DFT results

r2SCAN+rVV10 shifted to the HSE06 gap run on KInPaCl6 (space group P-31c) finished: refractive index at 589 nm (across c) = 1.75, refractive index at 589 nm (along c) = 1.72
r2SCAN+rVV10 run on strontium indium uranium chloride SrIn2UCl8 (space group Pmmm, no. 47) finished: site moments (U) = 1.93 μB
r2SCAN run on intermetallic IrPd8 (space group I4/mmm, no. 139) finished: magnetic moment = 0.49 μB/atom
r2SCAN+rVV10 run on Au2SeS (space group Cm) finished: gap slope with pressure = -162 meV/GPa, computed gap slope with log volume = 4.50 eV, computed least direct gap slope with log volume = 4.30 eV, hydrostatic bulk modulus = 27.8 GPa
r2SCAN run on intermetallic Sr3YIr8 (space group R3m, no. 160) (remark: metallic, and in good metals electrons carry most of the heat) finished: bulk over shear modulus = 2.95, longitudinal sound speed = 4.22 km/s, transverse sound speed = 2.04 km/s, mean sound speed = 2.29 km/s, Debye temperature = 257 K, minimum lattice thermal conductivity = 0.66 W/(m K)
r2SCAN run on intermetallic CeY2Cu2Al7 (space group R-3m, no. 166) finished: nearest neighbours (Cu–Al) = 2.54 Å, nearest neighbours (Al–Al) = 2.71 Å, nearest neighbours (Ce–Cu) = 3.18 Å, nearest neighbours (Y–Al) = 3.19 Å
r2SCAN run on Ba6MgAu2 (space group Immm) finished: mean Bader charge (Ba) = 0.81 e, mean Bader charge (Mg) = -1.47 e, mean Bader charge (Au) = -1.58 e
r2SCAN run on K3Mg2SbO6 (space group C2/m, no. 12) finished: nearest neighbours (Sb–O) = 2.02 Å, nearest neighbours (Mg–O) = 2.15 Å, nearest neighbours (K–O) = 2.64 Å
r2SCAN run on RbPuS4 (space group P4/nbm) finished: effective density of valence states at 300 K = 5.3e+20 per cm³, distance to the next valence band of its spin = 0.00 eV, distance to the valence top of the other spin = 0.69 eV
r2SCAN + SOC run on BaCuF6 (space group P-1) finished: orbital moments (spins along [−0.21 0.72 1], Cu) = 0.009 μB, orbital moments (spins along [1 0.38 0.22], Cu) = 0.039 μB
r2SCAN run on Ca5AgGa2 (space group I4/mcm) finished: interband ε2 (3 eV) = 2.8, interband ε2 (5 eV) = 4.9
r2SCAN run on intermetallic CrRh4Ir (space group Cmmm, no. 65) finished: mean Bader basin volume (Cr) = 9.1 Å³, mean Bader basin volume (Rh) = 14.2 Å³, mean Bader basin volume (Ir) = 16.1 Å³
r2SCAN+rVV10 run on BaPdAl (space group P4/nmm) finished: field gradient Vzz (Ba) = 2.63 ×10²¹ V/m², field gradient's asymmetry (Ba) = 0.00, quadrupole coupling size (Ba) = 15.0 MHz, highest NQR line (Ba) = 7.52 MHz, field gradient Vzz (Pd) = 0.77 ×10²¹ V/m², field gradient's asymmetry (Pd) = 0.00
r2SCAN run on sodium magnesium ruthenium hydride NaMg2RuH7 (space group P6_3/mmc, no. 194) finished: mean Bader basin volume (Na) = 9.3 Å³, mean Bader basin volume (Mg) = 5.9 Å³, mean Bader basin volume (Ru) = 17.9 Å³, mean Bader basin volume (H) = 9.8 Å³
r2SCAN + SOC run on BrF3 (space group Cmc21) finished: valence spin splitting = 0.00 meV, valence spin splitting coefficient α = 0.06 eV Å, conduction spin splitting = 51 meV, conduction spin splitting coefficient α = 0.36 eV Å
r2SCAN run on YSnF7 (space group P21) finished: electrons per atom (filled shells, Y 4d) = 0.9, band centre from the valence band top (filled shells, Y 4d) = -2.37 eV, electrons per atom (filled shells, Sn 5s) = 0.5, band centre from the valence band top (filled shells, Sn 5s) = -5.79 eV, electrons per atom (filled shells, Sn 5p) = 0.6, band centre from the valence band top (filled shells, Sn 5p) = -3.42 eV